DFT results

crystal & space group & functional & mean Bader charge (Cu) [e] & mean Bader charge (Pd) [e] & mean Bader charge (S) [e] \\
\hline
Cu$_3$Pd$_3$S$_8$ & R-3m, no. 166 & r2SCAN meta-GGA & 0.67 & 0.60 & -0.48 \\